Calculated properties

## Ga5Al2N7 (Imm2), As substituting for N (site 4 of 4), As doping level: 7.14%
HSE06 results
theoretical widest gap in the density of states around E_F: 1.900 eV
theoretical energy separation between the highest filled and lowest empty states: 1.900 eV

## Zn6S2Se3Te (Cm)
HSE06 results
theoretical widest gap in the density of states around E_F: 2.115 eV
theoretical energy separation between the highest filled and lowest empty states: 2.115 eV

## Cs2Sb (Pnma), neutral missing Sb atom (11-fold site), calculated in a cell of 48 atoms
r2SCAN+rVV10 results
theoretical widest gap in the density of states around E_F: 0.408 eV
theoretical energy separation between the highest filled and lowest empty states: 0.022 eV

## Li2B2S5 (Cmcm)
LAK results
theoretical widest gap in the density of states around E_F: 2.905 eV
theoretical energy separation between the highest filled and lowest empty states: 2.905 eV

## VInF3 (Pm-3m), Ti substituting for V, 1 in 6
r2SCAN0 results
remark: doubtful
theoretical widest gap in the density of states around E_F: 1.991 eV

## GaNbO4 (I-4)
SOGGA11 results
theoretical widest gap in the density of states around E_F: 3.728 eV
theoretical energy separation between the highest filled and lowest empty states: 3.728 eV

## Ga3BN3P (P3m1), neutral N antisite on the P site, calculated in a cell of 32 atoms
HLE17 results
theoretical widest gap in the density of states around E_F: 1.038 eV
theoretical energy separation between the highest filled and lowest empty states: 1.038 eV

## layered LiNbO2, Mn substituting for Li, Mn doping level: 12.5%
PBEsol+SOC results
theoretical widest gap in the density of states around E_F: 1.417 eV
theoretical energy separation between the highest filled and lowest empty states: 0.000 eV

## MgS (Pmmn), Ca substituting for Mg (site 2 of 2), 1 in 24
PBEsol results
theoretical widest gap in the density of states around E_F: 3.205 eV
theoretical energy separation between the highest filled and lowest empty states: 3.205 eV

## AuSbS2 (P-1), neutral Sb antisite on the S site (2-fold site), calculated in a cell of 32 atoms
HSE06 results
theoretical widest gap in the density of states around E_F: 0.403 eV
theoretical energy separation between the highest filled and lowest empty states: 0.000 eV

## ordered InP0.5As0.5 (Pmm2)
N12-SX results
theoretical widest gap in the density of states around E_F: 0.952 eV
theoretical energy separation between the highest filled and lowest empty states: 0.952 eV

## Ga2SiO5 (Cmcm)
HSE06 results
theoretical widest gap in the density of states around E_F: 5.139 eV
theoretical energy separation between the highest filled and lowest empty states: 5.139 eV